DFT results

B2GP-PLYP-D3(BJ)//ωB97X-D3(BJ) predicts that the gas-phase dissociative electron attachment e⁻ + SnH3(hmds) → SnH2(hmds)⁻ + H (hmds: bis(trimethylsilyl)amido) (remark: not checked against measurements) has a thermochemical threshold at 0 K of 0.76 eV.